## InGaZnO4 in a low-density amorphous state at 4.75 g/cm³, O atom (bonded to 3 In; 3.34 Å from the defect) at an O vacancy holding one H (charge +1; as H on metal; the missing O was bonded to 2 In, 1 Ga and 1 Zn; nearest metals Ga at 2.0 Å, In at 2.0 Å, In at 2.5 Å, Zn at 2.8 Å and Zn at 3.5 Å)
HSE06 on r²SCAN geometries results
remark: such values missed their lab check; a learned potential made the glass
quadrupole coupling C_Q of ¹⁷O: 6.14 MHz